Calculated properties

crystal; symmetry; method; theoretical band gap (including any spin-orbit correction) minus the self-trapped hole level depth [eV]
Tl3F5; Pnma; derived from HSE06, and from the study of self-trapping (r²SCAN, with the carrier's self-interaction removed), with any spin-orbit correction; 1.02